We ran r²SCAN on Mn₄SnSe₈ (F4̄3m, #216) and found that its bulk elastic modulus is 45 GPa. We ran r²SCAN on Mn2Co5Ir13 (Cm) (remark: the magnetic order is undecided) and found that its net magnetic moment μ is 0.33 Bohr magnetons per atom.